Calculated properties

Crystal & Symmetry & System & Functional & Remark & Result \\
\hline
(11$\bar{2}$0) BCNa surface & P6$_3$/mmc, hexagonal & film thickness 8.4 Å & PET-MAD-S 1.6 (machine-learned potential) & - & surface energy γ 1.59 J m⁻² \\
elpasolite Cl$_6$Cs$_2$NaSb & - & neutral Cl monovacancy, supercell size: 40 atoms & HSE06 & - & mean outward displacement of first-shell atoms from the defect site -0.152 angstrom; displacement d$_{max}$ of the most displaced host atom 0.409 angstrom \\
Co$_2$O$_5$Sr$_2$ & Cm, monoclinic & Rh replacing Co (site 1 of 2), substitution level 1/8 & HSE06 & - & DOS within ~0.4 eV of E$_F$ 0.002 states/eV per atom; total spin magnetic moment of the cell 16 μ_B; largest atomic spin magnetic moment 3.065 μ_B \\
PtSe$_8$Sn$_2$Zr & C2, monoclinic & - & r2SCAN+rVV10 & - & lattice constant a 12.25 angstrom; unit-cell parameter b 7.587 angstrom; cell length c 6.488 angstrom; theoretical density 6.362 g/cm3; mean nearest-neighbour distance 2.590 angstrom; angle β between the conventional lattice vectors a and c 90.03 deg \\
MgPdRhSc & - & (110) surface slab, thickness of about 11 Å, with substitution of the outermost Mg by Ag & PBEsol & - & DOS within ~0.2 eV of E$_F$ 0.406 states/eV per atom \\
Pd$_2$Se$_3$Tl & P$\bar{3}$m1, trigonal & Ge replacing Tl, substitution level 1/6 & PBEsol & doubtful: it relaxed to a cell whose proportions differ from the given one's by over 8% & theoretical HOMO-LUMO energy gap ΔE$_{HL}$ 0.000 eV \\
AlGaMg$_3$N$_4$ & Cc, monoclinic & In replacing Al, substitution level 1/4 & SevenNet-0 (machine-learned potential) & - & substitution energy 3.55 eV \\
Zr3Nb2N5 & C2/m & (100) surface, 9.2 Å film & HSE06 & doubtful: it includes the strain energy of another functional's geometry & surface energy γ 2.56 J m⁻² \\
NiRu$_2$ & Cmcm, orthorhombic & - & HSE06 & - & DOS within ~0.2 eV of E$_F$ 0.841 states/eV per atom \\
Nb2Co2GaSb & I-42d & - & MACE-MPA-0 (machine-learned potential) & - & bulk elastic modulus 174 GPa \\
Ag$_4$Al$_3$ & R3, rhombohedral & neutral H at an interstitial site, 28-atom simulation cell, Ag-rich chemical potentials & LDA & doubtful: it includes the strain energy of another functional's geometry & defect formation energy 0.38 eV \\
BiF$_4$Li & I4$_1$/a, tetragonal & O replacing F, substitution level 1/16 & r²SCAN & - & substitution energy 3.84 eV \\
Ba$_3$FeNb$_2$O$_9$ & P$\bar{3}$m1, trigonal & - & PBEsol+DMFT & - & long-time d-shell moment in the paramagnet (maximum over sites) 3.813 μ_B; largest instantaneous d-electron local moment 3.847 μ_B \\
HfVGa & P4/nmm & (100) surface, 3.7 Å film & HSE06 & doubtful: it includes the strain energy of another functional's geometry & surface energy γ 2.22 J m⁻² \\
BiGaTe$_2$ & R$\bar{3}$m, rhombohedral & S replacing Te, substitution level 1/14 & LDA & doubtful: it includes the strain energy of another functional's geometry & substitution energy -0.27 eV \\
AgBiOSe & P4/nmm & (101) surface, 11.0 Å film & r2SCAN+D3(BJ)-ATM & - & surface energy γ 0.84 J m⁻² \\
rhombohedral BaBiO$_3$ & - & As replacing O, substitution level 1/18 & HSE06 & - & theoretical maximum gap around the Fermi energy 0.728 eV; theoretical HOMO-LUMO energy gap ΔE$_{HL}$ 0.000 eV \\
Au$_3$In$_2$Pd$_2$ & - & (100) surface slab, ~9 Å thick, indexed on the ordered crystal's axes, outermost Pd replaced by Cu & r²SCAN & doubtful & work function 4.67 eV \\
AsFeNi & P31m, trigonal & neutral Fe monovacancy, supercell size: 27 atoms & r²SCAN & not the ground state & DOS within ~0.4 eV of E$_F$ 0.564 states/eV per atom; electron spin polarization in an energy window around E$_F$ -17.04 %; total spin magnetic moment of the cell 21.7 μ_B; largest atomic spin magnetic moment 2.962 μ_B \\
ordered Hf$_{0.5}$Zr$_{0.5}$STe & C2/m, monoclinic & atomically thin sheet, 3L & r2SCAN+D3(BJ) & - & theoretical energy band gap 0.00 eV \\
(010) AlLa$_2$Si surface & Amm2, orthorhombic & film thickness 6.7 Å & PBEsol & - & work function 3.20 eV \\
Ti5Si & R32 & (10-10) surface, 7.2 Å film & LDA & - & theoretical energy band gap 0.00 eV \\
(11$\bar{2}$0) KO$_3$Ta surface & R$\bar{3}$, rhombohedral & film thickness 8.1 Å & rev-vdW-DF2 & doubtful: it includes the strain energy of another functional's geometry & surface energy γ 0.68 J m⁻² \\
(001) O$_3$Sr$_2$Zn surface & C2/c, monoclinic & film thickness 11.8 Å & r²SCAN & - & surface energy γ 1.09 J m⁻² \\